Formula & Symmetry & Method & Result \\
\hline
Ir4Ti4Zr5 & I4/m, tetragonal & r²SCAN & reflectance (450 nm) 45 %; reflectance (550 nm) 51 %; reflectance (633 nm) 53 %; reflectance (650 nm) 53 % \\
TiIn2CsCl6 & C2/m, monoclinic & r2SCAN+U+rVV10 & electron mass (at 5° from the normal to the bc plane) 16 m_e; electron mass (at 5° from c) 24 m_e; electron mass (along b) 37 m_e \\
La4SrTe5 & C2/m, monoclinic & r2SCAN+rVV10 & plasma frequency 3.18 eV; rms Fermi velocity 4.90 ×10⁵ m/s; resistivity times mean free path 25.0 ×10⁻¹⁶ Ω m²; lowest plasma frequency 2.44 eV; highest plasma frequency 3.84 eV; resistivity times mean free path along best axis 19.0 ×10⁻¹⁶ Ω m² \\
Al3Au4CuSr2 & P-4m2, tetragonal & r²SCAN & nearest neighbours (Au–Al) 2.55 Å; nearest neighbours (Cu–Au) 2.61 Å; nearest neighbours (Sr–Cu) 3.38 Å \\